Computed values

| Crystal | Symmetry | System | Functional | Remark | Result |
|---|---|---|---|---|---|
| hexagonal Y3O | P6322 | neutral interstitial O (O_i), 24-site supercell | DFT (r2SCAN) | - | largest shift of a host atom 0.060 Å |
| orthorhombic Cu2LaSbO2SSe | Imm2 | - | DFT (r2SCAN) | - | electron effective mass 0.41 electron masses |
| monoclinic TaPtS2Se2 | Cm | - | PET-OMat-S (machine-learned potential) | doubtful: it includes the strain energy of another functional's geometry | formation energy -0.59 eV per atom |
| hexagonal La5Sn3I | P63/mcm | - | DFT (PBEsol) | - | density of states within about 0.4 eV of the Fermi level 0.876 states/eV per atom |
| Ti6SnSb2 | - | (10-10)-oriented slab, approximately 12 Å thick, indexed in the unit cell of the ordered structure | DFT (r2SCAN) | - | computed band gap 0.00 eV |
| orthorhombic Y3AgPd2Si2Ge | Amm2 | - | PBEsol+DMFT | - | computed band gap 0.00 eV |
| Cr2AsPS8 | Cm | - | rVV10 | - | formation energy -0.46 eV per atom |
| tetragonal Ba5Ag | P4/mmm | Pt substitutional on Ag (PtAg), 1 in every 4 substituted | DFT (r2SCAN) | - | density of states within about 0.4 eV of the Fermi level 1.315 states/eV per atom |
| Zn2Mo3O8 | P63mc | V substituting for Zn (4-fold site), 1 in 4 | MS0 | doubtful: a label or description may not fit the structure that was computed | net spin moment of the cell 3 μB; largest spin moment on one atom 1.826 μB |
| monoclinic Sn2Pt2SSe7 | Cm | - | HSE03 | doubtful | electron effective mass 0.48 electron masses |
| rhombohedral Mg3YRhNi7 | R3m | - | DFT (PBEsol) | - | density of states within about 0.4 eV of the Fermi level 0.911 states/eV per atom |
| AsP | - | neutral As-site vacancy (VAs) in a sheet, 32-site supercell | hybrid DFT (HSE06) | doubtful: a missing or small moment may come from starting with too little spin, or none | computed widest gap near the Fermi level 1.193 eV; computed gap between filled and empty levels 0.000 eV |